Simulation summary

HSE12s gives the (110) face of Pd5Zn4Al in No. 123 (thickness t = 8.8 Å) a WF of 4.6 eV.

r²SCAN gives the N_i^{0} defect in WAlN2 in No. 156 (32-atom simulation cell) a DOS near EF (about ±0.4 eV) of 0.182 states/eV per atom.

HSE06 gives the (110) surface of FePt4 in I4/m (13.0 Å film) a WF of 5.1 eV.

PET-OMat-S (machine-learned potential) gives IrCo6 in P-6m2 an elastic modulus C44 of 85.88 GPa and a ν (Hill average) of 0.269.

HSE06 predicts that the Pt_Pd defect (next to 4 In, 6 Pd and 4 Zn) in Pd3ZnIn2 in No. 123 (site fraction 1/12) (remark: doubtful: it includes the strain energy of another functional's geometry) has a substitution energy of 0.1 eV.

r²SCAN predicts that Rh5Te8 in No. 164 has a DOS near EF (about ±0.4 eV) of 0.535 states/eV per atom.

r²SCAN predicts that LuRhSn in P-62m has a volume of 20 A^3/atom.

PBEsol gives the Cl_O defect (next to 2 Ru) in Ba3ZrRu2O9 in No. 194 (site fraction 1/18) a substitution energy of 2.0 eV.